C7H8N4Te in P21, -3% biaxial strain in the (010) plane / PBEsol+D3(BJ) / calculated band gap 1.56 eV
Ni7Au2 in P-62m / SCAN+rVV10 / calculated band gap 0.00 eV
Co2TaAl in P4/mmm, on the lattice of Ti2TaAl / rSCAN / calculated band gap 0.00 eV
ZrIrAs in P-43m / N12-SX / calculated band gap 0.00 eV
Zr4FeAl2O in P-3m1, on the lattice of Ti4FeAl2O / GAM (remark: doubtful: it relaxed to a cell whose proportions differ from the given one's by over 8%) / calculated band gap 0.00 eV
In2AsP in Imm2 / r²SCAN / calculated band gap 0.00 eV
Rb3CoH6 in Fm-3m / B1WC / calculated band gap 3.98 eV
Ga2Si2O7 in C2/m, -3.6% uniaxial strain along [001] / HSE06 / calculated band gap 5.64 eV
Ca2Au4GaGe3 in P-4m2, at 2 GPa / AM05 / calculated band gap 0.00 eV
IrSnTe4 in P2/m / HSE06 / calculated band gap 0.00 eV
Au3Ag6In2 in C2/m / AM05 / calculated band gap 0.00 eV
LiNbRhTl in F-43m / r²SCAN0 / calculated band gap 2.11 eV
Na2HgSnCl6 in R3 / GW (G0W0@HSE06) / calculated band gap 3.51 eV
Ti2CuAl in Pmmm, at 4 GPa / r²SCAN / calculated band gap 0.00 eV
ScCl3 (scandium(III) chloride) in Pmmn, on the lattice of YCl3 / HSE06+D3 / calculated band gap 4.33 eV
WTi3S4Se4 in R3m / PBEsol / calculated band gap 0.00 eV
InHgGaF6 in P312 / SOGGA11-X / calculated band gap 3.68 eV
Rb2KAu3Bi2 in R-3m, +1.5% shear strain between [0001] and [11-20] / TPSSh / calculated band gap 1.48 eV
Mg3Zn3Se5Te in P3m1 / HSE06 / calculated band gap 1.77 eV
Hf3TaSiGe in C2 / r²SCAN / calculated band gap 0.00 eV
SrCaF4 in P4/mmm, -1% biaxial strain in the (001) plane / HSE06 / calculated band gap 9.08 eV
MgB2Te4 in I4/m / AM05 / calculated band gap 0.00 eV
ZrTa6C7 in C2/m / PBEsol / calculated band gap 0.00 eV
Sc4ZrFe5 in P4/mmm, at 4 GPa / r²SCAN / calculated band gap 0.00 eV